Simulation summary

* kesterite-type CZGeS, palladium replacing copper (Pd(Cu)) (site 1 of 2), site fraction 1/8: r2SCAN meta-GGA energy of substitution 1.20 eV
* RuAl2 (space group I4/mmm), Ta substituting for Ru, 1 in 9: r²SCAN+rVV10 energy of substitution 3.16 eV
* GaIn3Mg12 (space group #123), zinc replacing magnesium (Zn(Mg)) (site 4 of 5), site fraction 1/48: optB88-vdW (remark: doubtful: it includes the strain energy of another functional's geometry) energy of substitution 0.10 eV
* Ga3K (space group #22), mercury replacing gallium (Hg(Ga)) (6-fold site), site fraction 1/18: r2SCAN meta-GGA energy of substitution 0.32 eV